With r2SCAN, we obtain for the (110) surface of Zr4TaAl3 (I4/mcm) a work function of 4.10 eV.

Calculations on a (110)-oriented surface of tetragonal SnNb₂ (I4/mmm, no. 139) with r2SCAN yield a work function of 4.44 eV.

With PBEsol, we obtain for a (10-11)-oriented surface of rhombohedral Cu₄BaAs₂ (R-3m, no. 166) a work function of 3.73 eV.

With r2SCAN, we obtain for the (110) surface of Y3GaO (Cmcm) a work function of 2.82 eV.

With r2SCAN, we obtain for a (221)-oriented surface of B2 CuY a work function of 2.99 eV.

Calculations on a (001)-oriented surface of tetragonal Ni₂HfSi₃ (I4/mmm, no. 139) (no spin) with r2SCAN yield a work function of 5.36 eV.

Calculations on a (221)-oriented surface of cubic AuTi₆Sb (Pm-3, no. 200) with r2SCAN yield a work function of 3.62 eV.

With r2SCAN, we obtain for a (11-20)-oriented surface of hexagonal CoFe₄Th (P-6m2, no. 187) a work function of 3.81 eV.

With r2SCAN, we obtain for a (111)-oriented surface of tetragonal GaAu₅Ag (P4/mmm, no. 123) a work function of 4.85 eV.

With r2SCAN, we obtain for the (111) surface of AuCu3-type YSn3 (Pm-3m) a work function of 3.94 eV.

With PBEsol, we obtain for a (112)-oriented surface of tetragonal Cu₂ThGe₂ (I4/mmm, no. 139) a work function of 4.36 eV.

Calculations on a (0001)-oriented surface of hexagonal Ga₃Ir (P6₃/mmc, no. 194) with r2SCAN yield a work function of 4.52 eV.

With r2SCAN, we obtain for the (110) surface of FePb2 (I4/mcm) a work function of 4.11 eV.

Calculations on a (112)-oriented surface of orthorhombic CuIr₂Tb₂ (Immm, no. 71) with r2SCAN yield a work function of 3.56 eV.

With r2SCAN+rVV10, we obtain for the (20-21) surface of WOs3 (P63/mmc) a work function of 5.21 eV.

With r2SCAN, we obtain for a (01-15)-oriented surface of rhombohedral Co₂Fe₃ (R-3m, no. 166) a work function of 4.88 eV.